Cd3MgO4 in Pmmm was studied in r²SCAN+D4 (remark: doubtful: it includes the strain energy of another functional's geometry), where its formation energy equals -1.7 eV per atom. ZrFe4Pd in F-43m was studied in MS1, where its formation energy equals -0.2 eV per atom.